Calculated properties

DFT (r2SCAN) run on Ta solutes at the symmetric Σ3 (111)[1-10] tilt boundary in bcc Mo, occupying Mo lattice sites, 1.45 solutes per nm² (remark: the solute's site lies off the boundary plane) finished: minimum Ta-Mo internuclear distance = 2.71 Å, net atomic charge of the Ta solute from Bader analysis = 0.67 e, extra boundary-normal displacement of the grains compared with the clean boundary (positive = expansion) = 0.01 Å